Q: What does r2SCAN+rVV10 give for a freestanding (101)-oriented ZrO2 thin film 8 cation layers thick, cut from the ferroelectric orthorhombic Pca2_1 phase (polar c axis, 37 Å² surface cell with 4 H2O adsorbed per face and 1 H⁺ moved from the P+ face to the P− face) (remark: not checked against measurements)?
A: The surface stress component parallel to the 5.06 Å lattice vector (positive = tensile) is 0.58 N/m and the magnitude of the shear component of the surface stress along the 5.06 Å axis is 0.22 N/m.